At the DFT-PBEsol level, Al3 Cu1 Nb1 Ta1 (R3m) (remark: without LO-TO splitting) shows a top optical phonon of 545 cm⁻¹.